Compound	Space group	System	Functional	Remark	Surface energy [J/m2]
Ba4AgIn	P4/mmm	(101) surface, 15.9 Å film	hybrid DFT (HSE06)	doubtful: it includes the strain energy of another functional's geometry	0.5
(010) Al2 As3 B1 surface	Imm2, no. 44	17.1 Å thick film	WC	doubtful: it includes the strain energy of another functional's geometry	1.0
(001) Sb5 Se8 surface	F-43m, no. 216	11.7 Å thick film	hybrid DFT (HSE06)	doubtful: it includes the strain energy of another functional's geometry	0.1
(110) Fe1 Ru1 Sn1 Zr1 surface	F-43m, no. 216	11.1 Å thick film	DFT (PBEsol)	-	2.1
(11-20) Cd3 S3 Te1 Zn1 surface	R3m, no. 160	4.1 Å thick film	hybrid DFT (HSE06)	doubtful: it includes the strain energy of another functional's geometry	0.7
(100) Ba1 Pd1 Sr3 surface	I4mm, no. 107	6.0 Å thick film	BLYP	doubtful: it includes the strain energy of another functional's geometry	0.4
(010) Au2 Cs1 P1 surface	Cmcm, no. 63	21.6 Å thick film	PET-MAD-S 1.6 (machine-learned potential)	-	0.2
(101) In4 Pd5 Zr1 surface	P4/mmm, no. 123	6.5 Å thick film	PET-MAD-S 1.6 (machine-learned potential)	-	1.4
(11-20) Al2 Ni1 Pt1 Ti2 surface	P-6m2, no. 187	8.7 Å thick film	DFT (PBEsol)	-	2.1
(100) cesium calcium tribromide surface	Cmcm, no. 63	8.6 Å thick film	BLYP	-	0.2
(110) Ag5 Sc1 Y4 surface	P4/mmm, no. 123	7.4 Å thick film	PET-OMAD-S (machine-learned potential)	-	1.0
(110) Ga1 Re1 Si1 surface	P4/nmm, no. 129	9.0 Å thick film	DFT (PBEsol)	-	2.2
(110) Al3 Ni1 Ru2 surface	P4/mmm, no. 123	8.4 Å thick film	DFT (PBEsol)	-	2.3
PtS2	Fd-3m	(001) surface, 12.5 Å film	DFT (r2SCAN)	-	0.9
(11-20) C1 N1 Ta2 surface	P-6m2, no. 187	5.9 Å thick film	DFT (PBEsol)	-	3.1
(110) Cu3 Ge2 Sr1 surface	C2/m, no. 12	11.6 Å thick film	vdW-DF3-opt2	doubtful: it includes the strain energy of another functional's geometry	1.2
(010) B3 W2 surface	Imm2, no. 44	12.3 Å thick film	HISS	doubtful: it includes the strain energy of another functional's geometry	3.9
(11-20) Ni3 Pt1 surface	R-3m, no. 166	6.5 Å thick film	hybrid DFT (HSE06)	doubtful: it includes the strain energy of another functional's geometry	1.7
(100) Ge2 Nb2 Ni1 surface	C2/m, no. 12	8.6 Å thick film	DFT (PBEsol)	-	2.1
(010) Li5 N4 Re1 surface	Pmmn, no. 59	13.4 Å thick film	DFT (PBEsol)	-	1.0
Sc3MoN4	P2/c	(110) surface, 7.9 Å film	DFT (r2SCAN)	-	2.2
(100) Ga3 Pd1 surface	Cmcm, no. 63	5.1 Å thick film	DFT (PBEsol)	-	1.0
(010) Ga1 P1 Sb1 Sr2 surface	P21/m, no. 11	4.4 Å thick film	r²SCAN+SOC	doubtful: it includes the strain energy of another functional's geometry	0.7
(110) S4 Ti5 surface	I4/m, no. 87	19.7 Å thick film	DFT (PBEsol)	-	0.7
ScCuSe2	C2/m	(110) surface, 11.1 Å film	PET-OMAD-S (machine-learned potential)	-	0.6
(100) Fe4 Ge2 Yb1 surface	P42/mnm, no. 136	3.5 Å thick film	DFT (r2SCAN)	doubtful: it includes the strain energy of another functional's geometry	1.5
(110) Cs1 H2 K1 Pd1 surface	I4mm, no. 107	12.0 Å thick film	DFT (LDA)	doubtful: it includes the strain energy of another functional's geometry	0.2
Ta2NbP	Cmcm	(010) surface, 4.8 Å film	DFT (PBEsol)	-	2.8
(100) Hf1 N5 Nb4 surface	I4/m, no. 87	14.1 Å thick film	HISS	doubtful: it includes the strain energy of another functional's geometry	1.9
(001) yttrium pentaphosphide surface	P21/m, no. 11	10.3 Å thick film	DFT (PBEsol)	-	1.5
(010) Fe1 Pd5 surface	Cmmm, no. 65	11.4 Å thick film	DFT (PBEsol)	-	1.8
(100) Ir3 Zn7 surface	C2/m, no. 12	13.3 Å thick film	hybrid DFT (HSE06)	doubtful: it includes the strain energy of another functional's geometry	1.8